First-principles data

B2 ZnTi (Pm-3m) was studied in DFT (PBEsol), where its crystal density equals 6.302 g/cm^3, its average nearest-neighbor distance ⟨d_NN⟩ equals 2.686 angstrom, its lattice parameter a equals 3.102 angstrom and its average nearest-neighbor distance at the 8-coordinate Ti site equals 2.686 angstrom. In the lab, ZnTi (Pm-3m) shows a = 3.146 Å (B2 (CsCl type)). AlTaO4 (C2/m) (under biaxial strain of -0.75% in the (001) plane) was studied in DFT (PBE), where its harmonic mean of the directional hole effective masses equals 2.801 m_0, its E_strain equals 1.793 meV/atom and its average in-plane normal stress (+ tensile, − compressive) equals -2.900 GPa. Within CHGNet 0.3.0 (machine-learned potential), an ultrathin sheet of TiTe2 is found to have an average in-plane Young's modulus of the sheet of 14.98 N/m. Cs2CaH2Cl2 (P4/mmm) was studied in PBE+D3(BJ), where its formation energy equals -1.36 eV atom⁻¹. In2PAs (R3m) was studied in DFT (PBE), where its mean atomic volume equals 28.0 Å^3/atom. La2Tm2NiO7 (C2/m) was studied in PBE+U, where its lattice parameter a equals 13.08 angstrom, its unit-cell parameter b equals 3.857 angstrom, its unit-cell edge length c equals 9.242 angstrom and its interaxial angle β in the conventional cell equals 134.0 °. Within PET-OMAD-S (machine-learned potential), CsCl-type LiAu (Pm-3m) is found to have a mean atomic volume of 14.3 Å^3/atom. Sr3PbV2O9 (P-62c) was studied in PBE+U, where its lattice parameter a equals 5.747 angstrom and its unit-cell edge length c equals 15.76 angstrom.